First-principles data

Formula, Symmetry, Theory, Result
Na6CoS4, P63mc, HSE06, calculated band gap 3.25 eV
Ca3Zn3Ga, C2/m, r2SCAN, electron occupation of the 3d subshell per zinc atom 10; occupied Zn 3d band centre relative to E_F -7.34 eV; electron occupation of the 4s subshell per gallium atom 1.7; occupied Ga 4s band centre relative to E_F -6.13 eV; electron occupation of the 4p subshell per gallium atom 3.6; occupied Ga 4p band centre relative to E_F -2.00 eV